Task: estimate the rev-vdW-DF2 result for ZrAuAl (F-43m).
Answer: lowest Γ-point phonon frequency excluding acoustic modes (imaginary reported as negative) 192.8 cm^-1

Q: What does r2SCAN+D3(BJ) give for HfZr4S3Se7 (P3m1)?
A: The lowest Γ-point phonon frequency excluding acoustic modes (imaginary reported as negative) is 13.44 cm^-1.